Ni at the Σ7 symmetric tilt grain boundary of bcc Mo with boundary plane (321) and tilt axis [-111], one solute per 0.93 nm² of GB, occupying the Mo site that is most compressed by r²SCAN (remark: this method missed its lab check) => segregation energy from a substitutional site in bulk Mo (negative if bound) -1.35 eV